{"compound": "NiFe7", "space_group": "No. 65", "system": "cell parameters taken from NiCu7", "method": "DFT (PBE)", "mean distance to the nearest neighbour [Å]": 2.533, "mean distance from the Fe site to its 12 nearest neighbours [Å]": 2.550}